Computed values

Task: estimate the r²SCAN result for interstitial O in wurtzite ZnO (space group P63mc) (charge 0, C1 but nearly Cs symmetry, atom: the defect's O, with 1 O and 2 Zn as neighbours).
Answer: on-site force constant along the stiffest axis (all other atoms fixed) 27.5 eV/Å², on-site IFC (intermediate axis, other atoms fixed) 17.7 eV/Å² and on-site force constant along the softest direction (all other atoms fixed) 2.23 eV/Å²

Q: What does r²SCAN give for a Mg substitutional on Si adjacent to an interstitial O atom in 4H-SiC (space group P6₃mc) (4H polytype, charge 0, Cs symmetry, atom: the defect's O, with 1 C, 1 Si and 1 Mg as neighbours)?
A: The on-site force constant along the stiffest axis (all other atoms fixed) is 54.6 eV/Å², the on-site IFC (intermediate axis, other atoms fixed) is 19.7 eV/Å² and the on-site force constant along the softest direction (all other atoms fixed) is 4.07 eV/Å².

Q: What does r²SCAN give for S at a substitutional site in diamond-cubic Ge (at the measured lattice, charge +2, Td symmetry, atom: the defect's S, with 4 Ge as neighbours)?
A: The on-site force constant along the stiffest axis (all other atoms fixed) is 5.44 eV/Å², the on-site IFC (intermediate axis, other atoms fixed) is 5.41 eV/Å² and the on-site force constant along the softest direction (all other atoms fixed) is 5.38 eV/Å².

Task: estimate the r²SCAN result for interstitial H next to interstitial N in wurtzite GaN (space group P63mc) (charge 0, C1 symmetry, atom: the defect's H, with 1 N as neighbours).
Answer: on-site force constant along the stiffest axis (all other atoms fixed) 37.1 eV/Å², on-site IFC (intermediate axis, other atoms fixed) 7.32 eV/Å², on-site force constant along the softest direction (all other atoms fixed) 4.48 eV/Å² and decrease in harmonic zero-point energy on replacing hydrogen with deuterium 100 meV

Q: What does r²SCAN give for N at a substitutional site in cubic diamond (C) (charge 0, C3v symmetry, atom: the defect's N, with 3 C as neighbours)?
A: The on-site force constant along the stiffest axis (all other atoms fixed) is 46.3 eV/Å², the on-site IFC (intermediate axis, other atoms fixed) is 44.8 eV/Å² and the on-site force constant along the softest direction (all other atoms fixed) is 28.9 eV/Å².

Q: What does r²SCAN give for a B substitutional on Si adjacent to a C substitutional on Si in β-Si₃N₄ (charge 0, C1 symmetry, atom: the defect's C, with 3 N as neighbours)?
A: The on-site force constant along the stiffest axis (all other atoms fixed) is 56.6 eV/Å², the on-site IFC (intermediate axis, other atoms fixed) is 40.7 eV/Å² and the on-site force constant along the softest direction (all other atoms fixed) is 17.4 eV/Å².

Task: estimate the r²SCAN result for Ti on Hf's site next to interstitial N in monoclinic HfO2 (space group P21/c) (charge +3, C1 symmetry, atom: the defect's N, with 3 O, 1 Ti and 2 Hf as neighbours) (remark: the structure may be metastable in r2SCAN).
Answer: on-site force constant along the stiffest axis (all other atoms fixed) 39.5 eV/Å², on-site IFC (intermediate axis, other atoms fixed) 26.8 eV/Å² and on-site force constant along the softest direction (all other atoms fixed) 22.0 eV/Å²

Q: What does r²SCAN give for N on O's site next to interstitial H in alpha-quartz SiO2 (space group P3221) (charge +1, C1 symmetry, atom: the defect's N, with 1 H and 2 Si as neighbours)?
A: The on-site force constant along the stiffest axis (all other atoms fixed) is 48.9 eV/Å², the on-site IFC (intermediate axis, other atoms fixed) is 34.7 eV/Å² and the on-site force constant along the softest direction (all other atoms fixed) is 9.08 eV/Å².